| Crystal | System | Theory | Calculated smallest direct gap [eV] |
|---|---|---|---|
| rubidium tetrahydroborate (RbBH4) | (001)-oriented slab, about 10 Å thick (on the ordered crystal's own axes), with F for the outermost H | revPBE | 5.358 |